Simulation summary

According to hybrid DFT (HSE06), Au3Zn (R2) (crystal structure from r²SCAN, lattice constants ordered c < b < a) has a (ρ₀λ)_a, constant mean free path of 23.4 ×10⁻¹⁶ Ω m², a b-axis ρ₀λ figure of merit in the constant-mean-free-path approximation of 19.0 ×10⁻¹⁶ Ω m², a product of bulk resistivity and electron mean free path for current along c, with constant mean free path of 19.7 ×10⁻¹⁶ Ω m² and a resistivity × mean free path (constant MFP, based on direction-averaged conductivity) of 20.5 ×10⁻¹⁶ Ω m².
At the TASK level, B3 Nb2 [#63] (remark: not checked against measurements) shows a (ρ₀λ)_a, constant mean free path of 10.9 ×10⁻¹⁶ Ω m², a b-axis ρ₀λ figure of merit in the constant-mean-free-path approximation of 14.4 ×10⁻¹⁶ Ω m², a product of bulk resistivity and electron mean free path for current along c, with constant mean free path of 8.62 ×10⁻¹⁶ Ω m² and a (ρ₀λ)_avg, average over transport directions, constant mean free path of 10.8 ×10⁻¹⁶ Ω m².
According to r2SCAN+SOC, Pt2 Si1 [#139] (remark: not checked against measurements) has a (ρ₀λ)_a, constant mean free path of 17.8 ×10⁻¹⁶ Ω m², a product of bulk resistivity and electron mean free path for current along c, with constant mean free path of 6.73 ×10⁻¹⁶ Ω m² and a (ρ₀λ)_avg, average over transport directions, constant mean free path of 11.5 ×10⁻¹⁶ Ω m².
According to hybrid DFT (HSE06), PdAl [P213] (r2SCAN structure) has a ρ₀ × λ, isotropic constant electron mean free path of 18.2 ×10⁻¹⁶ Ω m².
At the r2SCAN+SOC level, CrB-type HfAl (r²SCAN meta-GGA geometry, axes labelled b, c, a from longest to shortest) shows a (ρ₀λ)_a, constant mean free path of 7.08 ×10⁻¹⁶ Ω m², a b-axis ρ₀λ figure of merit in the constant-mean-free-path approximation of 21.6 ×10⁻¹⁶ Ω m², a product of bulk resistivity and electron mean free path for current along c, with constant mean free path of 20.7 ×10⁻¹⁶ Ω m² and a resistivity × mean free path (constant MFP, based on direction-averaged conductivity) of 12.7 ×10⁻¹⁶ Ω m².
At the LAK level, As2 Lu1 Ni4 [#136] (after r2SCAN structural relaxation) shows a (ρ₀λ)_a, constant mean free path of 22.5 ×10⁻¹⁶ Ω m², a product of bulk resistivity and electron mean free path for current along c, with constant mean free path of 11.4 ×10⁻¹⁶ Ω m² and a resistivity × mean free path (constant MFP, based on direction-averaged conductivity) of 17.0 ×10⁻¹⁶ Ω m².
According to hybrid DFT (HSE06), Ge1 Rh2 [#62] (r²SCAN meta-GGA geometry, axes labelled c, a, b from longest to shortest) has a (ρ₀λ)_a, constant mean free path of 18.7 ×10⁻¹⁶ Ω m², a b-axis ρ₀λ figure of merit in the constant-mean-free-path approximation of 17.0 ×10⁻¹⁶ Ω m², a product of bulk resistivity and electron mean free path for current along c, with constant mean free path of 15.8 ×10⁻¹⁶ Ω m² and a resistivity × mean free path (constant MFP, based on direction-averaged conductivity) of 17.1 ×10⁻¹⁶ Ω m².
According to r2SCAN+SOC, As1 Ni1 Se1 [#198] (after r2SCAN structural relaxation) has a ρ₀ × λ, isotropic constant electron mean free path of 16.4 ×10⁻¹⁶ Ω m².
At the r2SCAN+SOC level, BaOs4Sb12 [Im-3] (r2SCAN structure) shows a ρ₀ × λ, isotropic constant electron mean free path of 39.0 ×10⁻¹⁶ Ω m².
According to DFT (r2SCAN), Al1 Au2 Ti1 [#225] (remark: not checked against measurements; the lattice has imaginary phonons at 295 K in one or more functionals) has a ρ₀ × λ, isotropic constant electron mean free path of 13.4 ×10⁻¹⁶ Ω m².
At the r2SCAN+SOC level, Ag5 Sr1 [#191] (after r2SCAN structural relaxation) shows a (ρ₀λ)_a, constant mean free path of 15.4 ×10⁻¹⁶ Ω m², a product of bulk resistivity and electron mean free path for current along c, with constant mean free path of 8.29 ×10⁻¹⁶ Ω m² and a resistivity × mean free path (constant MFP, based on direction-averaged conductivity) of 12.0 ×10⁻¹⁶ Ω m².
According to r2SCAN+SOC, cubic Laves phase Al2Lu [#227] (after r2SCAN structural relaxation) has a ρ₀ × λ, isotropic constant electron mean free path of 14.3 ×10⁻¹⁶ Ω m².